DFT (r2SCAN) run on PdAsS (P213) finished: relative increase in electrical resistivity with temperature at room temperature = 0.38 % per K, ρ(77 K) = 6.7 μΩ·cm, electronic mean free path λ at room temperature weighted by contribution to the current = 6.3 nm, Drude momentum relaxation time at room temperature = 10 fs, electronic thermal conductivity κ_e at room temperature estimated using the Wiedemann-Franz law = 14 W/m-K, plasma energy ħω_p = 3.0 eV
PBEsol + spin-orbit coupling run on indium monoantimonide-IV (Cmcm, orthorhombic) finished: relative increase in electrical resistivity with temperature at room temperature = 0.34 % per K, ρ(77 K) = 4.7 μΩ·cm, electrical resistivity ρ at room temperature of a 8 nm wire oriented along the most favourable of the three axes = 22 μΩ·cm, electronic mean free path λ at room temperature weighted by contribution to the current = 8.0 nm, Drude momentum relaxation time at room temperature = 6.8 fs, electronic thermal conductivity κ_e at room temperature estimated using the Wiedemann-Franz law = 34 W/m-K
DFT (r2SCAN) run on ScO (scandium(II) oxide) (Pmmn, orthorhombic) finished: relative increase in electrical resistivity with temperature at room temperature = 0.44 % per K, ρ(77 K) = 2.9 μΩ·cm, electrical resistivity ρ at room temperature of a 8 nm wire oriented along the most favourable of the three axes = 49 μΩ·cm, electronic mean free path λ at room temperature weighted by contribution to the current = 8.7 nm, Drude momentum relaxation time at room temperature = 22 fs, electronic thermal conductivity κ_e at room temperature estimated using the Wiedemann-Franz law = 18 W/m-K
PBEsol + spin-orbit coupling run on Pt2In3 (P-3m1) finished: relative increase in electrical resistivity with temperature at room temperature = 0.34 % per K, ρ(77 K) = 2.2 μΩ·cm, electrical resistivity ρ at room temperature of a 8 nm wire oriented along the most favourable of the three axes = 25 μΩ·cm, electronic mean free path λ at room temperature weighted by contribution to the current = 18 nm, Drude momentum relaxation time at room temperature = 18 fs, electronic thermal conductivity κ_e at room temperature estimated using the Wiedemann-Franz law = 69 W/m-K